Compound	Symmetry	Theory	Remark	Formation energy [eV/atom]
Cd2MgSSe2	P-3m1	DFT-HSE06	doubtful: it includes the strain energy of another functional's geometry	-0.86
BaTaNO2	Imma	SevenNet-0 (machine-learned potential)	-	-2.41
Cu<sub>2</sub>Ag<sub>6</sub>In	No. 71	DFT-r2SCAN	-	0.06
Sr<sub>2</sub>ZrO<sub>2</sub>Se<sub>2</sub>	No. 139	DFT-HSE06	-	-2.71
CaMg5ZnCu	C2/m	MACE-MPA-0 (machine-learned potential)	-	-0.09
PbScAuSe<sub>3</sub>	No. 11	DFT-PBEsol	-	-0.85
Pt<sub>3</sub>Cu<sub>5</sub>	No. 65	DFT (LDA)	doubtful: it includes the strain energy of another functional's geometry	-0.08
TiCo<sub>4</sub>Cu	No. 216	DFT-r2SCAN	doubtful	-0.09
Ti<sub>5</sub>In<sub>4</sub>	No. 139	PET-OMat-S (machine-learned potential)	-	-0.11
Ba<sub>2</sub>IrAl	No. 160	PET-OMat-S (machine-learned potential)	-	-0.39
TiSiC<sub>2</sub>	No. 160	DFT-r2SCAN	-	-0.28
ScCu<sub>2</sub>TaO<sub>6</sub>	No. 146	DFT-r2SCAN	doubtful	-2.24
Au<sub>6</sub>PNbS<sub>8</sub>	No. 115	SevenNet-l3i5 (machine-learned potential)	-	-0.15
Sn<sub>2</sub>TeSe<sub>6</sub>	No. 162	HSE06+D3(BJ)	doubtful: it includes the strain energy of another functional's geometry	-0.27
Co5Ir	P4/mmm	MACE-MPA-0 (machine-learned potential)	-	0.06
Pt2AuAl	P4/mmm	DFT-PBEsol	-	-0.62